{"formula": "C5H6AgClN2O4", "sg": "P-1, #2", "xc": "r2SCAN+rVV10", "first moment of the normalized silver partial phonon density of states [cm^-1]": 89, "first moment of the normalized carbon partial phonon density of states [cm^-1]": 863, "first moment of the normalized oxygen partial phonon density of states [cm^-1]": 464, "first moment of the normalized nitrogen partial phonon density of states [cm^-1]": 701, "first moment of the normalized hydrogen partial phonon density of states [cm^-1]": 1699, "first moment of the normalized chlorine partial phonon density of states [cm^-1]": 634}
{"formula": "Na2Ge2S5", "sg": "Cmcm", "xc": "r2SCAN meta-GGA", "first moment of the normalized sodium partial phonon density of states [cm^-1]": 108, "first moment of the normalized germanium partial phonon density of states [cm^-1]": 210, "first moment of the normalized sulfur partial phonon density of states [cm^-1]": 234}
{"formula": "LiScPdGe", "sg": "F-43m", "xc": "r2SCAN meta-GGA", "first moment of the normalized lithium partial phonon density of states [cm^-1]": 357, "first moment of the normalized scandium partial phonon density of states [cm^-1]": 220, "first moment of the normalized palladium partial phonon density of states [cm^-1]": 121, "first moment of the normalized germanium partial phonon density of states [cm^-1]": 157}
{"formula": "Na2CoGeO4", "sg": "Pmn21, #31", "xc": "r2SCAN+U", "first moment of the normalized sodium partial phonon density of states [cm^-1]": 219, "first moment of the normalized cobalt partial phonon density of states [cm^-1]": 202, "first moment of the normalized germanium partial phonon density of states [cm^-1]": 292, "first moment of the normalized oxygen partial phonon density of states [cm^-1]": 447}